When Sn₄Si₃C (space group P3m1) (+2.25% biaxial strain in (0001), no Poisson relaxation) is calculated with r2SCAN, the mean NN distance is 2.425 Å, the shortest C nearest-neighbour distance is 2.227 Å and the longest center-to-vertex distance in the C coordination polyhedron is 2.483 Å.
We ran PET-OMat-S (machine-learned potential) on SnCd₂Se₃S (space group Cm) and found that its E_form is -0.50 eV/atom.
When eta-AuSn4 (space group Ccce) (-3% uniaxial strain along [100]) is calculated with PBEsol (remark: doubtful), the energy relative to the unstrained structure is 4.652 meV/atom.
When InAlLa₂O₆ (space group R-3) is calculated with HSE06, the calculated VBM–CBM gap is 5.88 eV.
We ran r2SCAN on CdSiP₂ chalcopyrite ((100) plane strained biaxially by -1%) and found that its energy relative to the unstrained structure is 1.665 meV/atom and its half-trace of the in-plane stress tensor (compression negative) is -1.265 GPa.
When BiYCu₂O₆ (space group R3) is calculated with PET-OMat-S (machine-learned potential) (remark: without LO-TO splitting), the maximum zone-center phonon frequency (no LO-TO splitting) is 507 cm-1.
We ran PBEsol on NiTa₃ (space group Pm-3n) and found that its N(E) within ~0.2 eV of EF is 0.987 states/eV per atom.
When CuTaTi (space group P4/nmm) is calculated with r2SCAN, the ρ_calc is 10.46 g/cm3, the mean NN distance is 2.687 Å, the cell length a is 3.203 Å, the unit-cell parameter c is 9.048 Å and the average distance from the Ta site to its 14 nearest neighbors is 2.976 Å.
We ran r2SCAN on RbFr₂H₃ (space group I4/mmm) ((100) plane strained biaxially by -3%) and found that its ε(0) is 10.0.
When ZrSi₂ (space group Cmcm) ((001) plane strained biaxially by -3%) is calculated with PBEsol (remark: without LO-TO splitting), the maximum zone-center phonon frequency (no LO-TO splitting) is 449 cm-1.
When Ta₂MgC (space group R3m) is calculated with r2SCAN-L, the N(E) within ~0.2 eV of EF is 0.380 states/eV per atom and the average vF is 3.114 10⁵ m/s.
We ran PBEsol on Sn₂YAg (space group P4/mmm) and found that its N(E) within ~0.2 eV of EF is 0.435 states/eV per atom.